DFT results

HSE06 predicts that KZn₂AsH₂ (space group P2₁/m) has a calculated least direct gap of 2.89 eV and a calculated band gap with spin-orbit coupling of 2.71 eV.
r²SCAN predicts that Cs3NdNb2O8 (space group P-3m1) has a hole mass (in the ab plane) of 7.0 m_e and a hole mass (along c) of 4.3 m_e.
r2SCAN+rVV10 gives BaMnP2Se8 (space group P-3) a nearest neighbours (P–Se) of 2.16 Å, a nearest neighbours (Mn–Se) of 2.49 Å and a nearest neighbours (Ba–Se) of 3.55 Å.
r²SCAN predicts that K2CdSi (space group Cmcm) has an electron density of states mass of 0.77 m_e, an effective density of conduction states at 300 K of 1.7e+19 per cm³, a distance to the next conduction band of 0.70 eV, a hole mass of 0.96 m_e, a hole density of states mass of 1.0 m_e and an effective density of valence states at 300 K of 2.6e+19 per cm³.